We ran r2SCAN meta-GGA on HgPb₂Sn [Cm, #8] (remark: doubtful: it includes the strain energy of another functional's geometry) and found that its Pb₃Sn–Hg₃Sn mixing energy (C2/m endmembers as reference) is 6.342 meV per atom.